CaCu5-type LaCu5 (P6/mmm) by r2SCAN meta-GGA → ΔHf -0.14 eV/atom; vs expt.: formation enthalpy = -0.131 eV/atom (298 K)
Mn3NbPd12 (P4/mmm) by r2SCAN meta-GGA → ΔHf -0.40 eV/atom
B2MgO6Sn (R-3) by HSE06 hybrid DFT → ΔHf -2.38 eV/atom
Ca4FeGe7O28Zr4 (P1) by r2SCAN meta-GGA → ΔHf -2.62 eV/atom
germanium ditelluride (P-3m1) by vdW-DF-cx → ΔHf 0.00 eV/atom
Cu2GaPd (P4/mmm) by r2SCAN+rVV10 → ΔHf -0.29 eV/atom
Ni2O8P2Sr (P-1) by r2SCAN+U → ΔHf -2.42 eV/atom
Mo3Nb4Ti (P4mm) by r2SCAN meta-GGA → ΔHf -0.07 eV/atom
CuBe2GaSe4 (I-4) by r2SCAN+rVV10 → ΔHf -0.73 eV/atom
BiGa26N27 (Fm-3m) by r2SCANh → ΔHf -0.11 eV/atom
Sc16MnCu32Ga15 (Im-3m) by r2SCAN meta-GGA → ΔHf -0.38 eV/atom
Cu16RuS8Se24Sn7Zn8 (P1) by r2SCAN meta-GGA → ΔHf -0.48 eV/atom